Calculated properties

Task: estimate the r²SCAN result for Ti3Cu2Ga (P4/mmm).
Answer: plasma energy 4.25 eV, v_F,rms 4.15 ×10⁵ m/s, resistivity–mean free path product (ρλ) 11.8 ×10⁻¹⁶ Ω m², ħω_p,min 2.48 eV, maximum plasma frequency 4.89 eV and best-axis ρλ 8.68 ×10⁻¹⁶ Ω m²